Simulation summary

amorphous InGaZnO4 (cooled at 3 K/ps), O atom (bonded to 4 In at 2.16 to 2.40 Å), defect-free, quenched sample 3 | r²SCAN (remark: such values missed their lab check; a learned potential made the glass) | quadrupole coupling C_Q of ¹⁷O 1.31 MHz | field-gradient asymmetry η 0.40
amorphous mixed oxide of indium, gallium and zinc in the atomic proportions 1:4:1, Zn atom (neighbours O at 1.95, 1.97, 2.05 and 2.09 Å; nearest metal Ga at 3.21 Å; 3.27 Å from the defect) at an O vacancy (charge +1; the missing O was bonded to 3 Ga; nearest metals Ga at 1.8 Å, Ga at 2.4 Å, Ga at 2.8 Å, Ga at 2.9 Å and Ga at 3.1 Å) | LAK on r2SCAN geometries (remark: not checked against measurements; a learned potential made the glass; the isotropic part lacks core polarization; this form is never the stable one in HSE06) | isotropic ⁶⁷Zn hyperfine coupling -1.6 MHz | principal ⁶⁷Zn hyperfine value (smallest in size) -0.4 MHz | principal ⁶⁷Zn hyperfine value (middle in size) -1.6 MHz | principal ⁶⁷Zn hyperfine value (largest in size) -3.0 MHz
freestanding ZrO2 membrane with (001) faces and 6 cation layers, derived from the tetragonal P42/nmc polymorph, H2O adsorbed on both surfaces at 3 per 26 Å² each, indexed to lattice parameters 3.6, 3.6 and 5.2 Å | LDA on r2SCAN+rVV10 geometries (remark: not checked against measurements; the film left that phase as it relaxed, and what it became depends on the search; some molecules are loosely bound and turn easily; sensitive to the arrangement of H) | magnitude of the difference between its faces' vacuum levels 0.21 eV
Ti(OiPr)4 adsorbed on β-Si3N4(0001) with 6.0 NH2 and 6.0 NH per nm², molecular adsorbate, areal density 0.67 nm⁻² | ωB97M-V//r2SCAN+rVV10 (remark: not checked against measurements) | adsorption energy (negative if bound) -1.22 eV
a free-standing (0001) film of 6 cation layers cut from layered hexagonal (P63/mmc) AlN, indexed on a 3.3 × 3.3 × 4.1 Å cell, bare | r2SCAN+rVV10 (remark: not checked against measurements) | mean bond length of N bound to 4 cations (at the surface) 1.95 Å | mean Bader charge of N bound to 4 cations (at the surface) -2.40 e
gas-phase ion-pair formation e⁻ + EtC≡CEt → CH3CHCCCH2CH3⁺ + H⁻ + e⁻, parent molecule: 3-hexyne | B2GP-PLYP-D3(BJ)//ωB97X-D3(BJ) (remark: not checked against measurements) | thermochemical threshold energy at 0 K 10.22 eV
bare (110) face of tungsten, reaction HfCl4 → HfCl3* + Cl* at a full inhibitor layer of 3-hexyne (bound by hexyne → C6H9* + ½ H2; 3.4 per nm²), A = 1.48 nm² per cell | optB88-vdW//r2SCAN+rVV10 (remark: not checked against measurements) | reaction energy (from the separated reactants to the adsorbed products) 0.82 eV
monoclinic (P21/c) ZrO2 with Bi on 12.5% of the cation sites and compensating vacancies on 3.12% of the O sites, stress-free, one quasi-random Zr28Bi4O62 cell | HSE (remark: not checked against measurements) | shortest edge of the pseudocubic cell 5.200 Å | middle edge of the pseudocubic cell 5.233 Å | longest edge of the pseudocubic cell 5.420 Å
HfF4 (100) surface, reaction Hf(THF)* + 4 F* → Hf vacancy + HfF4(THF)(g) at a top Hf atom (originally bonded to 6 F), surface area of 1.52 nm² per cell | ωB97M-V//r2SCAN+rVV10 (remark: not checked against measurements) | desorption energy of the etch product 4.40 eV
electron-impact dissociative attachment of OsCl3 gas forming OsCl2 and Cl⁻ | B2GP-PLYP-D3(BJ)//ωB97X-D3(BJ) (remark: not checked against measurements) | thermochemical threshold energy at 0 K -0.39 eV
Ru in P63/mmc, jump of one solute Pt atom into a neighboring Ru vacancy, 2.7 Å jump with fractional vector 1, 1, 0 | GGA-PBEsol (remark: not checked against measurements) | energy barrier 2.31 eV
4H-SiC (P63mc) doped with arsenic to 1.0×10²¹ cm⁻³ (2.08% of the carbon sites), dopants: neutral and periodic, site: hexagonal, neighbors: 4 Si, lattice: undoped r2SCAN, site symmetry: 3m, SOC: off | HSE06 on r2SCAN geometries (remark: not checked against measurements; another form is close in energy, and other methods may prefer it) | band velocity relative to the undoped band's (corrected for the array's band folding, at the Fermi surface) 0.98 | spectral weight kept by the unfolded band (at the Fermi surface) 96 % | share of the band on As (at the Fermi surface) 2.3 % | share of the band on the replaced atom before doping (at the Fermi surface) 0.4 %
Si–H bond-breaking reaction of the model silicon cluster Si(SiH3)F2-H with OH⁻ in water, with 3 extra explicit water molecules and 1 M etchant, via an associative route | B3LYP-D4/C-PCM (remark: this method missed its lab check) | Gibbs energy rise at 25 °C (between the two points that set ωB97M-V's barrier) 70.3 kJ/mol
dried a-SiO2 with strained, exposed Si sites and 1.4 free OH/nm², reaction BCl3 → BCl2* + Cl*, surface cell area 1.45 nm², p = 10 Pa | transition-state theory on ωB97M-V//r2SCAN+rVV10 (remark: r2SCAN+rVV10 missed its lab check on sticking probabilities; one patch of a glass that a learned potential made; the slab has a lower form) | Arrhenius activation energy of the reaction from the adsorbed state (250 °C) 0.35 eV | log10 of the rate constant of the reaction from the adsorbed state in s⁻¹ (250 °C) 9.6 | log10 of the reverse rate constant in s⁻¹ (250 °C) -3.3 | log10 of the forward rate per site in s⁻¹, ignoring the reverse reaction (250 °C) 2.6
electron-induced dipolar dissociation (DD) of an isolated MnCl molecule into Mn⁺ and Cl⁻ | CCSD(T)//ωB97X-D3(BJ) (remark: not checked against measurements) | thermochemical threshold energy at 0 K 7.34 eV
an extra Na atom in borophosphosilicate glass with three B and two P to 14 Si, charge +1, Fermi level at mid-gap, mean over cells' lowest sites | DD-PBE0 on r2SCAN geometries (remark: not checked against measurements; the glass is a bond-switching model) | solution energy (against a free Na atom) -4.00 eV
Cu substituting for Si at the Σ11 (113)[1-10] symmetric tilt grain boundary in fluorite NiSi2, one solute atom per 0.72 nm² | r²SCAN (remark: not checked against measurements) | Rice-Wang change in the work of separation per solute atom (negative if embrittling) (solute left where the cleavage finds it) 1.22 eV | change in the work of separation per area (solute left where the cleavage finds it) 0.27 J/m² | free-surface segregation energy from a substitutional site in bulk NiSi2 (negative if bound) (solute left where the cleavage finds it) 1.54 eV
(Ca, Zr)-codoped w-AlN with Ca on 16.7% and Zr on 16.7% of cation sites, (0001) film, +1% biaxial strain, one Al32Ca8Zr8N48 SQS | GGA-PBEsol (remark: not checked against measurements) | lattice constant a 3.343 Å | lattice constant c 5.077 Å
electron-impact dissociative attachment of PbCl4 gas forming PbCl3 and Cl⁻ | r2SCAN-D4//ωB97X-D3(BJ) (remark: not checked against measurements) | thermochemical threshold energy at 0 K -1.14 eV
amorphous mixed oxide of indium, gallium and zinc in the atomic proportions 2:2:1, O atom (bonded to 1 In, 1 Ga and 1 Zn at 1.84 to 2.06 Å), melt-quench model no. 6, without defects | r2SCAN with semicore states (remark: such values missed their lab check; a learned potential made the glass) | quadrupole coupling C_Q of ¹⁷O 4.77 MHz
Cl-segregated Mo(110)/wz-AlN(000-1) coincidence interface, N-terminated, substitutional at the most loosely packed Mo site, 0.84 nm² per solute, 6:5 supercell matching, rotation 19.5°, in-plane strain in AlN of 1.4% and -0.6% | r²SCAN (remark: not checked against measurements; an idealized interface, with no sites tried inside the AlN) | segregation energy from a substitutional site in bulk Mo (negative if bound) 0.05 eV
Ti segregated at the Σ3 (111)[1-10] symmetric tilt grain boundary in fcc Al, areal solute density 1/0.83 nm⁻² | r²SCAN (remark: only its sign was checked against measurements; may depend on the cell's size) | Rice-Wang change in the work of separation per solute atom (negative if embrittling) (solute at its most stable site on either fracture surface) 0.10 eV | change in the work of separation per area (solute at its most stable site on either fracture surface) 0.02 J/m²
gaseous Nb(OEt), name: ethoxoniobium | PBE0-D3(BJ)//ωB97X-D3(BJ) (remark: the singlet is spin-contaminated, so the true gap may differ much) | electronic energy of the singlet relative to the quintet 0.83 eV
nickel monosilicide (NiSi) in Pnma, No. 62, freestanding (100) thin film (t = 0.77 nm), 12 atomic planes, both surfaces ending in Si 0.87 Å above the adjacent Ni plane as cut, ordered H overlayer adsorbed on the upper surface at a coverage of 5.4 atoms nm⁻² | PBEsol on rescaled r2SCAN geometries (remark: not checked against measurements) | adsorption energy per H atom (against ½ H2, negative if bound, without zero-point energy) -0.62 eV